DFT results

| Compound | System | Theory | Remark | Activation energy from the adsorbed state [eV] | ΔE‡ measured from the infinitely separated reactants [eV] | Reverse barrier [eV] | Overall reaction barrier, maximum energy rise from any state to a subsequent state [eV] |
|---|---|---|---|---|---|---|---|
| bare α-quartz SiO2(0001), closed by siloxane bridges | reaction Hf(NEtMe)4 → Hf(NEtMe)3* + NEtMe* (dissociative adsorption), lateral cell area of 1.44 nm² | ωB97M-V//r2SCAN+rVV10 | r2SCAN+rVV10 missed its lab check on barriers; may be largely strain | 3.07 | 2.20 | 0.02 | 3.07 |